First-principles data

At the PBE0@PBE level, Sn₃Sr₂BaO₉ (P4/mmm, tetragonal) shows a calculated Eg (direct) of 4.338 eV.

At the SevenNet-0 (machine-learned potential) level, KCsH₆GeO₆ (R3, rhombohedral) shows a lowest ω_opt(Γ) (< 0 if imaginary) of 69.83 cm⁻¹.

According to SevenNet-l3i5 (machine-learned potential), WTaTiSi₆ (P2, monoclinic) has a G_VRH of 63.64 GPa, a VRH-averaged elastic modulus E of 170.5 GPa, a Voigt-Reuss-Hill Poisson ratio ν_VRH of 0.340, a longitudinal sound speed in the polycrystalline material of 5.878 km s⁻¹, a transverse wave speed cT in a polycrystalline solid of 2.896 km s⁻¹ and a Debye temperature ΘD from the average sound velocity of 400.4 K.

At the PBEsol level, GaScN₂ (R3̄m, rhombohedral) (lattice parameters set to ScInN₂ values) (remark: without LO-TO splitting) shows a highest-frequency Γ mode without LO–TO splitting of 527 cm⁻¹.